Simulation summary

When carbon dioxide (CO$_2$) (Pbcn) is calculated with HSE06+D3, the structural energy difference relative to the P42/mnm form is 4.31 meV per atom.
When 2H-TaS2 (P63/mmc) is calculated with DFT-r2SCAN (remark: doubtful: it includes the strain energy of another functional's geometry), the structural energy difference relative to the P42/mnm form is -149.1 meV per atom.
When carbon diselenide (CSe$_2$) (Cmce) is calculated with HSE06+D3, the structural energy difference relative to the P42/mnm form is -12.99 meV per atom.
We ran TPSS on BeO (Fm-3m) (remark: doubtful: it includes the strain energy of another functional's geometry) and found that its structural energy difference relative to the P42/mnm form is 394.8 meV per atom.